Calculated properties

WC predicts that SrBaF4 (P4/nmm, #129) (remark: doubtful) has a harmonic mean of the directional hole effective masses of 3.500 mₑ.